Calculated properties

isolated slab with 8 metal-atom layers built from bulk ferroelectric Pca21 HfO2 in the (011) orientation, polar axis c, 1×2 cell, with 1 × (OH⁻ added on the positive face and H⁺ added on the negative face) per 74 Å² cell by r2SCAN+rVV10 (remark: not checked against measurements) → average length of the bond from OH to its 1 coordinating metal ion at the negative polar termination 1.94 Å, average QTAIM charge of OH with 1 cation neighbor at the surface with negative polarization charge -0.64 e
InSb:S (F-43m, N_S = 4.5×10²⁰ cm⁻³, 3.12% of Sb sites), periodic array of neutral dopants, at the undoped r2SCAN+rVV10 lattice, no spin-orbit coupling by HSE06 on r2SCAN geometries (remark: this method missed its lab check; the sampled k-points may miss some valleys) → electron Drude effective mass 0.180 m_e, ωp (unscreened) 1.86 eV
C (Fd-3m), Pt on C's site, charge -2, spin 1, about C3v symmetry, nucleus: Pt with 7 C at 1.89 to 2.52 Å, part of the defect and with the most spin by r2SCAN on HSE06 geometries (remark: transition-metal guests' couplings missed their lab check; the ground state is unsure; the orbital term is left out, and may be large; in a test radical the isotropic part was over 25% off the all-electron value) → axial hyperfine parameter b for platinum-195 (defined by A∥ = a + 2b) -213 MHz
γ-InSe (R3m) with As on 2% of the Se sites (3.4×10²⁰ cm⁻³), bulk layered crystal, periodic array of neutral dopants, site beside 3 In (in its layer's lower half, along z), at the undoped r2SCAN+rVV10 lattice, site symmetry 3m, no spin-orbit coupling by r2SCAN on r2SCAN+rVV10 geometries (remark: not checked against measurements; another form is close in energy, and other methods may prefer it) → band velocity at EF normalised to the undoped value after correction for band folding by the dopant array 0.99, spectral weight of the unfolded band at the Fermi surface 72 %, As character of the band at the Fermi surface 10 %, site-projected band weight at the Fermi surface (replaced atom, before doping) 1.4 %
bixbyite In2O3 (Ia-3), Ga on In's site next to interstitial O, in its lowest form at each charge by DD-r2SCAN (remark: not checked against measurements) → E(+2/+1) - E_VBM 0.91 eV, pressure coefficient of the (+2/+1) transition level relative to the valence band maximum -30 meV/GPa, pressure dependence of the (+2/+1) level depth below EC, d(EC − ET)/dP 66 meV/GPa
product complex for the gas-phase protonolysis reaction HfF3I + HI → HfF2I2 + HF, singlet by r2SCAN-D4//ωB97X-D3(BJ) (remark: not checked against measurements) → ΔH_298 with respect to the isolated reactants 6.0 kJ mol⁻¹
reaction Ru(dmbd)(CO)3(g) + 5 O3(g) → Ru(s) + 9 CO2(g) + 5 H2(g), dmbd: 2,3-dimethylbutadiene by rev-vdW-DF2 (remark: this method missed its lab check, putting depositions too far uphill) → electronic energy of reaction -36.30 eV, ΔG_rxn (200 °C, each gas at 1 bar) -41.54 eV, ΔG_rxn (300 °C, each gas at 1 bar) -42.49 eV, ΔG_rxn (400 °C, each gas at 1 bar) -43.44 eV
sapphire (aluminum oxide), H(i)-Hf(Al), net spin 1 μB at charge +1 and 0 μB at charge 0 by HISS (remark: one charge is never the lowest (negative U); such values missed their lab check) → reorganisation energy λ for q = +1, starting at the q = 0 equilibrium geometry 1.87 eV, Huang–Rhys factor S for relaxation in charge state +1 from the geometry of charge state 0 34, effective phonon energy at charge +1, +1/0 configuration coordinate 48 meV, reorganisation energy λ for q = 0, starting at the q = +1 equilibrium geometry 1.91 eV, Huang–Rhys factor S for relaxation in charge state 0 from the geometry of charge state +1 34, effective phonon energy at charge 0, +1/0 configuration coordinate 50 meV
BAs:Mg (F-43m, N_Mg = 5.7×10²⁰ cm⁻³, 1.56% of B sites), periodic array of neutral dopants, at the undoped r2SCAN lattice, no spin-orbit coupling by HSE06 on r2SCAN geometries (remark: not checked against measurements) → rigid-band EV − EF of the undoped host at the same hole density 0.248 eV, rigid-band density of states at the Fermi level of the undoped host at the same hole concentration 3.6e+21 per eV per cm³
pristine RuAl(110), Cl atom (in Cl4Ta; bonded to Ta, and to 2 Ru of the surface) of reacted TaCl5 (split into Cl4Ta (on Al and Ru) and Cl (on Al and Ru)), coverage 1.00 per nm² by r2SCAN ΔSCF on r2SCAN+rVV10 geometries (remark: not checked against measurements; other products may be lower) → ΔEB(Cl 2p3/2) + Φ(adsorbate-free surface), relative to the average over 5 Cl bonded to Ta in gaseous TaCl5 -2.51 eV, initial-state part of the Cl 2p3/2 shift (relative to Cl bonded to Ta in gaseous TaCl5, a mean over 5 such atoms, after adding the adsorbate-free surface's work function) 0.07 eV, final-state (screening) part of the Cl 2p3/2 shift (relative to Cl bonded to Ta in gaseous TaCl5, a mean over 5 such atoms, after adding the adsorbate-free surface's work function) -2.58 eV
indium gallium zinc oxide (R3m), Sr(Zn) center, ordered model, neutral by HSE06 (remark: its small supercell probably lowers the symmetry) → distance between Sr and its nearest O neighbour 2.24 Å, spring constant for stretching between strontium and the closest oxygen atom 8.5 eV/Å², Sr–O distance (2nd to 4th nearest O atoms) 2.30 Å, Sr–O stretching force constant for the 2nd to 4th nearest O atoms 6.9 eV/Å², d(Sr–O) for the 5th nearest O atom 2.53 Å, spring constant along the line from strontium to the 5th closest oxygen atom 1.7 eV/Å²
P-on-In substitution close to the interface of a pseudomorphic In0.5Ga0.5As layer on InP(001), 6.8 Å into the InP from interface 1, at a site bonded to 4 P by r2SCAN (remark: one site in one model; shallow levels aren't counted) → stable charge state for EF from EV to EC in In0.5Ga0.5As 2 e
a-InZnO (In:Zn = 2:1), In atom (bonded to 5 O; 3.66 Å from the defect) at an O vacancy (charge +2; the missing O was bonded to 3 In; nearest metals In at 2.0 Å, In at 2.5 Å, In at 3.4 Å, In at 3.5 Å and In at 3.7 Å) by r2SCAN (remark: not checked against measurements; a learned potential made the glass; without the cell's charged background, about 0.2 eV higher per unit of positive charge; with the core hole its sign may differ) → initial-state In 1s core-level shift (CLS) from the mean In binding energy in the defect-free film 0.15 eV, In 1s binding energy shift without final-state effects, relative to the same atom in the absence of the defect -0.02 eV
Pt on Si's site near the interface of pseudomorphic Si0.75Ge0.25 on Si(001), 2.1 Å into the Si0.75Ge0.25 from interface 1, at a site bonded to 4 Si by HSE06 (remark: one site in one model; one charge is only metastable) → trap energy ET − Ev in Si0.75Ge0.25 band-edge reference, vertical transition -2 → -1 0.82 eV, relaxation energy after the vertical transition from charge -2 to -1 0.14 eV, mass-weighted atomic displacement on charge capture or emission, ΔQ (-1/-2) 2.4 amu^½ Å
reaction Co(Me-amd)2* → Co(Me-amd)* + Me-amd* on Co(0001), Me-amd: N,N'-dimethylacetamidinate by harmonic transition-state theory on r2SCAN+rVV10//rev-vdW-DF2 (remark: the same calculation in rev-vdW-DF2 missed its lab check on barriers; its magnetic state may differ from rev-vdW-DF2's; may be bound too weakly, as this method favours another spin) → log10 k_fwd (s⁻¹) at 200 °C 7.6, log10 k_fwd (s⁻¹) at 300 °C 8.8, log10 k_fwd (s⁻¹) at 400 °C 9.6, log10 of the reverse reaction rate per site in s⁻¹ at unit coverages and 300 °C 4.6, log10 of the reactive sticking coefficient at 300 °C 0.0
Mo(acac)3* → Mo(CH3C(O)CC(CH3)O)(acac)2* + H* on B-modified Mo(110) (B coverage 24.0 nm⁻²), 1.75 nm² cell, acac: acetylacetonate by harmonic transition-state theory on optB88-vdW//rev-vdW-DF2 (remark: the same calculation in rev-vdW-DF2 missed its lab check on clean surfaces' barriers; the search may have missed a lower arrangement of the layer; may be too fast, as any rise to the separated fragments isn't counted) → log10 k_fwd (s⁻¹) at 200 °C 5.2, log10 k_fwd (s⁻¹) at 300 °C 6.6, log10 k_fwd (s⁻¹) at 400 °C 7.6, log10 of the reactive sticking coefficient at 300 °C 0.0
unpassivated Ta(110) surface, reaction F* + BF2* → BF3 (ligand's removal by a reducing agent's fragment; following BF3 → BF2* + F*; the grafted B is bonded to three Ta of the surface), 1.23 nm² cell by r2SCAN+rVV10 → zero-point correction to the activation barrier 0.02 eV, zero-point energy correction to the reaction energy to the separated products 0.06 eV
one Sr atom on free-standing monolayer GaSe with one Se vacancy in the upper face by RPBE on r2SCAN+rVV10 geometries (remark: not checked against measurements; from below, a trap on the path costs more to leave) → penetration barrier from above, relative to the landing site 1.25 eV, through-sheet diffusion barrier from below, starting at the landing site 1.00 eV
GaN(10-10) surface with one terminal Ga-F bond per top-layer Ga and one terminal N-H bond per top-layer N, etch step *GaF + HCl(g) → *GaF-Cl + H (on 1 N) (HCl splitting its H-Cl bond), 0.99 nm² cell by RPBE//r2SCAN+rVV10 (remark: not checked against measurements; other bonds change too) → E_product,min − E_reactants for the same dissociation, product bonding not necessarily as written 0.91 eV
aqueous conversion of [Bi(C2O4)2(H2O)3]⁻ (distorted pentagonal bipyramidal, singlet, ligand bound by 4 carboxyl O) to [Bi(C2O4)2(H2O)2]⁻ (pentagonal pyramidal, singlet, ligand bound by 4 carboxyl O), balanced by liquid water; ligand, in any protonation state: oxalate by LC-ωPBE-D3(BJ)/SMD//B3LYP-D4 with no outer waters (remark: not checked against measurements) → standard Gibbs energy change at 25 °C -8.8 kJ mol⁻¹
a-InZnO (In:Zn = 1:3), Zn atom (bonded to 4 O; to 3 O without the defect; 3.92 Å from the defect) at interstitial H (charge +1; as a hydroxyl; nearest metals Zn at 2.4 Å, Zn at 2.5 Å, In at 2.6 Å, In at 2.9 Å and Zn at 2.9 Å) by r2SCAN (remark: such values missed their lab check; a learned potential made the glass; includes a lasting rearrangement of the glass) → ⁶⁷Zn NQCC (C_Q) 30.4 MHz, electric field gradient asymmetry parameter 0.36
Si-doped γ-InSe (space group R3m), 6.25% Si on the In sublattice, 1.1×10²¹ cm⁻³, bulk layered crystal, periodic array of neutral dopants, site beside 3 Se and 1 In (in its layer's upper half, along z), at the undoped r2SCAN+rVV10 lattice, site symmetry 3m, no spin-orbit coupling by HSE06 on r2SCAN+rVV10 geometries (remark: not checked against measurements; another form is close in energy, and other methods may prefer it) → dopant-induced shift of the lowest CBM sublevel -0.432 eV, spectral weight of the lowest level of the split conduction band edge 63 %, energy shift on doping of the second-lowest component of the split conduction band minimum 0.368 eV, spectral weight of the second-lowest sublevel of the split CBM 33 %
MgZn3Se4 (P-43m), Fe on Mg's site, an ordered alloy by DD-RSH-CAM (remark: this method missed its lab check on levels) → spectral width of the emission at T = 300 K (e⁻ capture, initial q = +1) 0.31 eV
Ga-substituted polar orthorhombic Hf0.5Zr0.5O2 with Ga on 12.5% of cation sites and 3.12% of the O sites vacant to compensate it, clamped to the polar phase's (001) plane at +2% biaxial strain, in its own lowest orientation, one quasi-random Hf14Zr14Ga4O62 cell by r2SCAN (remark: not checked against measurements) → shortest edge length of the pseudo-cubic unit cell 4.981 Å, length of the middle pseudocubic axis 5.127 Å, longest pseudocubic lattice parameter 5.377 Å